| Crystal | Symmetry | Case | Theory | Remark | Result |
|---|---|---|---|---|---|
| Zn(N(CH3)2)(C2H5) adsorbed on Mo(110) | - | - | optB88-vdW//rev-vdW-DF2 | the same calculation in rev-vdW-DF2 missed its lab check on binding energies | harmonic free energy of adsorption at 10 Pa and 200 °C -1.43 eV; harmonic free energy of adsorption at 10 Pa and 300 °C -1.16 eV; harmonic free energy of adsorption at 10 Pa and 400 °C -0.90 eV |
| In_4 cluster on monolayer MoS$_{2}$ | - | unreacted on the surface | r2SCAN+rVV10 | this method missed its lab check; a larger cell may hold a lower, longer shape | energy of the heaped or upright form less the flat-lying form 0.75 eV |
| CHCHCCHCHO adsorbed on the Ru (0001) facet | - | - | rev-vdW-DF2 | - | nearest-neighbour C_ads–Ru_surf distance 2.05 Å; nearest-neighbour H_ads–Ru_surf distance 1.88 Å; nearest-neighbour O_ads–Ru_surf distance 2.12 Å; longest C-C bond length in the adsorbate 1.45 Å; C-H bond length of the adsorbed species 1.20 Å; C-O bond length of the adsorbed species 1.31 Å |
| amorphous SiO2 with 4.1 OH per nm² | - | reaction O-H* + MoO2Cl2 → O-MoO2Cl* + HCl at a full inhibitor layer of (dimethylamino)trimethylsilane (bound by SiMe3(NMe2) + H* → SiC3H9* + C2H7N; 2.8 per nm²), less one molecule per cell,, 1.45 nm² cell, gas at 10 Pa | transition-state theory on rev-vdW-DF2//r2SCAN+rVV10 | not checked against measurements; one patch of a glass that a learned potential made; the slab has a lower form; with estimated vibrations | base-10 logarithm of the per-site net rate in s⁻¹ at 250 °C, assuming no competing reactions -3.6; base-10 logarithm of the per-site net rate in s⁻¹ at 400 °C, assuming no competing reactions -2.9; base-10 logarithm of the per-site net rate in s⁻¹ at 550 °C, assuming no competing reactions -2.3 |
| gas-phase dissociation RhMeCl2⁺ → RhCl2⁺ + CH3 | - | - | ωB97M-V//ωB97X-D3(BJ) | not checked against measurements; a ground state's spin is unsure | dissociation energy D_0 2.68 eV |
| amorphous indium zinc oxide with an atomic In:Zn ratio of 1:1 | - | O atom (bonded to 2 In and 2 Zn; 3.04 Å from the defect) at interstitial H (charge -1; as H on metal; nearest metals In at 1.8 Å, Zn at 2.3 Å, Zn at 2.6 Å, Zn at 2.7 Å and In at 3.2 Å) | HSE06 on r2SCAN geometries | such values missed their lab check; a learned potential made the glass; usually not the lowest form at this charge | ¹⁷O quadrupole coupling constant (C_Q) -1.44 MHz |
| gas-phase reaction SiCl3(NHMe) → SiCl3 + NHMe | - | - | a collision-limit estimate on CCSD(T)//PBE0-D3(BJ) | not checked against measurements | log10 of the upper limit to the high-pressure-limit rate constant (s⁻¹) at 200 °C -29.2; log10 of the upper limit to the high-pressure-limit rate constant (s⁻¹) at 300 °C -20.8; log10 of the upper limit to the high-pressure-limit rate constant (s⁻¹) at 400 °C -14.9 |
| gas-phase ion-pair formation e⁻ + Hguan → guan⁺ (rearranged) + H⁻ + e⁻ | - | parent molecule: N,N'-diisopropyl-N'',N''-dimethylguanidine, guan: the neutral radical of the N,N'-diisopropyl-2-dimethylamidoguanidinato ligand | PBE0-D3(BJ)//ωB97X-D3(BJ) | not checked against measurements | thermodynamic threshold (T = 0 K) 8.88 eV |
| β-Si$_{3}$N$_{4}$(0001) surface terminated with 6.0 NH$_{2}$ and 6.0 NH per nm² | - | band of the N-H stretch of weakly hydrogen-bonded NH bonded to two Si (one mode per cell) at the reacting site before the step N-H* + Hf(NEtMe)4 → N-Hf(NEtMe)3* + HNEtMe, cell area 1.5 nm² | rev-vdW-DF2 | not checked against measurements | surface-normal component of the infrared intensity per cell 12 km/mol |
| gaseous TiH3(SH) | - | name: trihydrido(sulfanyl)titanium | binary-encounter-Bethe (BEB) theory on Hartree-Fock orbitals with an ωB97M-V threshold | not checked against measurements; Hartree-Fock's electronic state may differ from DFT's | Maxwellian-averaged ionization rate coefficient at an electron temperature of 2 eV 2.1e-16 m³/s; Maxwellian-averaged ionization rate coefficient at an electron temperature of 3 eV 1.9e-15 m³/s; Maxwellian-averaged ionization rate coefficient at an electron temperature of 5 eV 1.3e-14 m³/s; Maxwellian-averaged ionization rate coefficient at an electron temperature of 10 eV 6.6e-14 m³/s |
| gallium-doped Hf$_{0.5}$Zr$_{0.5}$O$_{2}$, monoclinic P21/c polymorph, 6.25% cation-site substitution, 1.56% of O sites vacant as compensation | - | epitaxially strained to the (001) plane of the polar phase at +2% biaxial strain, in its own lowest-energy orientation, single Hf$_{15}$Zr$_{15}$Ga$_{2}$O$_{63}$ SQS | r2SCAN+rVV10 | not checked against measurements | shortest cell edge in the pseudocubic setting 5.124 Å; middle pseudocubic lattice parameter 5.127 Å; longest cell edge in the pseudocubic setting 5.348 Å |
| monoclinic ZrO2 | P21/c | Os on Zr's site, net spin 1 μB at charge -3 and 0 μB at charge -4, in a metastable form at charge -4 | DFT-HSE06 | one charge is never the lowest (negative U); it has rearranged away from the named sites; the host also self-traps holes; such energies were too low in their lab check | vertical emission energy for radiative capture of a hole by the defect in charge state -4 4.36 eV |
| dissociative electron attachment to gas-phase CF$_{3}$CH=CF$_{2}$ giving F⁻ + CF$_{3}$CHCF | - | parent molecule: 1,1,3,3,3-pentafluoropropene | ωB97M-V//ωB97X-D3(BJ) | not checked against measurements | thermodynamic threshold (T = 0 K) 2.21 eV |
| CoSi$_{2}$ deposition on silicon-terminated CoSi$_{2}$(111) by thermal ALD with alternating exposures to Co(C5H7O2)3 (first) and SiH$_{2}$I$_{2}$ | - | doses: 10 Pa for 2 s then 100 Pa for 10 s, with 5 s purges, acac: acetylacetonate | a mean-field microkinetic model on RPBE//rev-vdW-DF2 (worse than guessing on published processes) | this model missed its lab check; growth from the precursor alone may be false; the model has no sink for the precursor's carbon, so any that stays limits growth; no growth of CoSi2; that may be false, as this functional puts deposition too far uphill | net Co growth per cycle at 100 °C 0.00 atoms/nm²; net Si growth per cycle at 100 °C 0.00 atoms/nm²; net Co growth per cycle at 200 °C 0.00 atoms/nm²; net Si growth per cycle at 200 °C 0.00 atoms/nm²; net Co growth per cycle at 300 °C 0.00 atoms/nm²; net Si growth per cycle at 300 °C 0.00 atoms/nm² |
| tetragonal (P42/nmc) HfO2 with Nb on 12.5% of the cation sites and N on 6.25% of the anion sites | - | stress-free, one quasi-random Hf28Nb4O60N4 cell | r2SCAN+rVV10 | - | effective coordination number of N 2.6; average bond length l$_{av}$ of N 2.015 Å |
| gaseous GaCl(OMe) | - | name: chloro(methoxo)gallium | binary-encounter-Bethe (BEB) theory on Hartree-Fock orbitals with an ωB97M-V threshold | not checked against measurements | 10 eV total electron ionisation (EI) cross-section 0.105 Å²; 12 eV total electron ionisation (EI) cross-section 0.290 Å²; 15 eV total electron ionisation (EI) cross-section 1.34 Å²; 20 eV total electron ionisation (EI) cross-section 3.52 Å²; 30 eV total electron ionisation (EI) cross-section 6.65 Å²; 50 eV total electron ionisation (EI) cross-section 9.38 Å² |
| the gas-phase dissociative ionization e⁻ + CoCp(C2H4) → Co(C2H4) + Cp⁺ + 2 e⁻ | - | - | r2SCAN-D4//ωB97X-D3(BJ) | not checked against measurements; a ground state's spin is unsure | thermodynamic threshold (T = 0 K) 12.17 eV |
| bare TiN(100) | - | RuO4 adsorbed on a full inhibitor layer of ethanethiol (bound by EtSH → C2H5S* + ½ H2; 5.0 per nm²), less one molecule per cell,, 1.78 nm² cell | optB88-vdW//r2SCAN+rVV10 | not checked against measurements | molecular E$_{ads}$, negative for exothermic adsorption -6.02 eV |
| 3C-carborundum | - | Te-on-C substitution | r2SCAN with HSE06 band edges | an unsure finite-size correction | zero-phonon line (ZPL) for hole capture at q = +1 1.94 eV; Franck–Condon shift for hole capture at charge +1 0.15 eV; mean energy of the phonons coupled to hole capture by a centre of charge +1 79 meV; lower bound on the Huang–Rhys factor S for hole capture in charge state +1 1.8; classical activation barrier to radiationless hole capture at a centre of charge +1 5.48 eV; PL band width W(300 K) for hole capture by the +1 state 0.27 eV |
| am-Ga$_{2}$O$_{3}$ | - | O atom (bonded to 3 Ga at 1.83 to 1.92 Å), non-defective cell, melt-quench realization 3 | DFT-r2SCAN | such values missed their lab check; a learned potential made the glass | ¹⁷O quadrupole coupling constant (C_Q) 5.34 MHz; quadrupole asymmetry parameter η 0.61 |
| a vacancy of N in free-standing monolayer ZrNCl (β) | - | - | r2SCAN+rVV10 | such values missed their lab check | double donor level (2+/+) above E$_{v}$ 0.30 eV; double donor level (2+/+) below E$_{c}$ 1.89 eV; ε(+2/+1) − E$_{vac}$ -6.64 eV |
| native oxide of molybdenum, modeled as amorphous MoO$_{3}$ with 4.1 OH per nm² | - | tetrakis(dimethylamido)molybdenum adsorbed, 1.46 nm² supercell | transition-state theory on rev-vdW-DF2//r2SCAN+rVV10 | not checked against measurements; one patch of a glass that a learned potential made | E$_{a}$(molecular desorption, 250 °C) in the Arrhenius rate law 2.97 eV; log10 of the rate coefficient for molecular desorption in s⁻¹ at 150 °C -15.6; log10 of the rate coefficient for molecular desorption in s⁻¹ at 250 °C -8.9; log10 of the rate coefficient for molecular desorption in s⁻¹ at 350 °C -4.3; log10 of the rate coefficient for molecular desorption in s⁻¹ at 450 °C -1.0 |
| cubic elemental silicon (Si) | Fd$\bar{3}$m | at a constant hydrostatic pressure of 8 GPa | DFT-r2SCAN | - | cell length a 5.313 Å |
| calcium-doped Hf$_{0.5}$Zr$_{0.5}$O$_{2}$, monoclinic P21/c polymorph, 3.12% cation-site substitution, 1.56% of O sites vacant as compensation | - | cell and ions relaxed to zero stress, single Zr$_{16}$Hf$_{15}$CaO$_{63}$ SQS cell | r2SCAN+rVV10 | - | density (ρ) 7.721 g/cc; effective phonon frequency of the polar modes 345 cm-1 |
| tetragonal P42/nmc phase of ZrO$_{2}$ with Ca on 3.12% of the cation sublattice, 1.56% of O sites vacant for charge compensation and a further 3.12% vacant without compensation | - | cell and ions relaxed to zero stress, single Zr$_{31}$CaO$_{61}$ SQS cell | DFT-HSE06 | not checked against measurements | shortest cell edge in the pseudocubic setting 5.080 Å; middle pseudocubic lattice parameter 5.081 Å; longest cell edge in the pseudocubic setting 5.181 Å |
| gaseous BCl(OH2) | - | name: aquachloroboron | r2SCAN-D4//ωB97X-D3(BJ) | not checked against measurements | ionization energy without geometry relaxation 9.94 eV; adiabatic ionization energy (AIE) 6.92 eV; VEA 0.41 eV |
| electron-induced dipolar dissociation of gaseous TaF$_{2}$(OH) into TaF$_{2}$⁺ and OH⁻ | - | - | r2SCAN-D4//ωB97X-D3(BJ) | not checked against measurements | thermodynamic threshold (T = 0 K) 11.77 eV |
| gas-phase reaction Zr(NEtMe)4 → Zr(NHMe)(NEtMe)3 + C2H4 | - | - | ωB97M-V//PBE0-D3(BJ) | not checked against measurements | ΔrH(298 K) 76.7 kJ/mol; Gibbs free energy of reaction at 298 K and 1 bar 27 kJ/mol; Gibbs free energy of reaction at 500 K and 1 bar -9 kJ/mol; Gibbs free energy of reaction at 700 K and 1 bar -45 kJ/mol |
| conversion of adsorbed MoI$_{4}$ and adsorbed SiI$_{3}$ into adsorbed MoI$_{3}$ and adsorbed SiI$_{4}$ on Si-terminated Mo$_{3}$Si(110) | - | - | harmonic transition-state theory on rev-vdW-DF2 | this method missed its lab check on barriers; close to its periodic image, so may depend on the cell's size | log10 of the forward rate constant in s⁻¹ at 200 °C, per site at unit coverages 3.0; log10 of the forward rate constant in s⁻¹ at 300 °C, per site at unit coverages 4.7; log10 of the forward rate constant in s⁻¹ at 400 °C, per site at unit coverages 5.9; 300 °C reverse rate constant per site at unit coverages, log10(k/s⁻¹) 1.8 |
| CO on Rh(111) with 3.0 preadsorbed Cl atoms per nm² | - | surface cell area 1.01 nm² | rev-vdW-DF2 | - | nearest-neighbour C_ads–Rh_surf distance 2.07 Å; C-O bond length of the adsorbed species 1.19 Å |
| gas-phase reaction SnMe3(iPr) → SnHMe3 + propene | - | - | CCSD(T)//PBE0-D3(BJ) | not checked against measurements | single-step barrier height in enthalpy at 298 K 332.2 kJ/mol |
| SiCl$_{4}$ adsorbed on the Cu (111) facet | - | - | detailed balance with unit sticking on optB88-vdW//rev-vdW-DF2 | the same calculation in rev-vdW-DF2 missed its lab check on binding energies | log₁₀ of the desorption rate coefficient in s⁻¹ at 200 °C 10.8; log₁₀ of the desorption rate coefficient in s⁻¹ at 300 °C 11.6; log₁₀ of the desorption rate coefficient in s⁻¹ at 400 °C 12.1 |